Simulation summary

Within PBEsol on HSE06 geometries, a Hf_Al-Nᵢ pair in AlN (charge +1, spin 1/2, about C1 symmetry, nucleus: Al with 4 N at 1.85 to 1.87 Å, 2.75 Å from the atom with the most spin) (remark: the isotropic part lacks core polarization) is found to have a ²⁷Al Fermi contact coupling A_iso of 59.3 MHz and a ²⁷Al dipolar hyperfine coupling b (A_∥ = a_iso + 2b) of 7.24 MHz.